Calculated properties

formula, case, method, remark, (+/−) level's depth below the conduction band minimum [eV]
N on O's site in amorphous InGaZnO4 of low density (5.24 g/cm³), "at an O site originally bonded to Ga at 1.81 Å, Ga at 1.85 Å, Zn at 2.01 Å", HSE06 (relaxed in HSE06), "a learned potential made the glass; not checked against measurements, and a related check on crystals missed; the RPA puts such levels lower in energy; one site in one model; may include the glass's own relaxation; includes a lasting rearrangement of the glass", 0.97